First-principles data

When the etch step (*O)2Si(OH)2 + H2O(g) → (*O)Si(OH)3 + *OH (H2O breaking the Si-O back bond) on α-quartz SiO2(0001) with 9.7 geminal silanols per nm² (1.44 nm² cell) is calculated with r2SCAN+rVV10, the Si-O distance of the newly formed bond in the product is 1.63 Å and the O-H distance of the newly formed bond in the product is 0.98 Å.